According to r²SCAN+rVV10, Cu(acac)2 adsorbed on α-cristobalite SiO2(101) with 4.9 single silanols per nm² (intact molecule, surface coverage 0.61 nm^-2) has a shortest O-H···O hydrogen bond length, from surface H to acceptor O of 1.72 Å, a largest C-O bond length change upon adsorption of 0.015 Å and a largest Cu-O bond length change upon adsorption of -0.012 Å.